crystal  theory  remark  energy penalty for substitutional occupancy by C relative to its most stable state there [eV]  excess energy of C on an interstitial site over the most favorable C configuration there [eV]
C diffusion along the Σ11 (113)[1-10] symmetric tilt grain boundary in fcc Rh  r²SCAN  this method missed its lab check  1.49  0.00